Formula, Space group, Theory, Directional harmonic mean hole mass ⟨1/m_h*⟩⁻¹ [m_e]
O9Pb3TiZr2, No. 38, LAK, 0.617